{"compound": "gas-phase reaction PI3 → PI2 + I", "method": "PBE0-D3(BJ)", "r(P-I), leaving ligand, reactant geometry [Å]": 2.448, "cumulative Wiberg-Mayer bond order of the leaving ligand to the remaining fragment": 0.99, "relaxed stretching force constant of the bond being broken [N/m]": 157, "Bader fragment charge of the leaving ligand before dissociation [e]": -0.13, "vertical electronic dissociation energy (unrelaxed fragments) [kJ/mol]": 214}